Calculated properties

## a-Si3N4 with 4.3 F/nm² and 4.3 NH/nm², reaction Hf(NEtMe)4 → Hf(NEtMe)3* + NEtMe* (opening one of the surface's Si-N bonds; Hf(NEtMe)4 = tetrakis(ethylmethylamido)hafnium), in-plane cell area 1.16 nm²
r2SCAN+rVV10 results
remark: its edge-sharing tetrahedra may be unusually reactive; one patch of a glass that a learned potential made; the slab has a lower form
Hf-N distance of the bond formed in the reaction, in the product geometry: 2.09 Å
N-Si distance of the bond formed in the reaction, in the product geometry: 1.70 Å